Calculated properties

Rb2ZrCl4F2 (space group C2/m) | r2SCAN+rVV10 | splitting of the top two valence bands 0.04 eV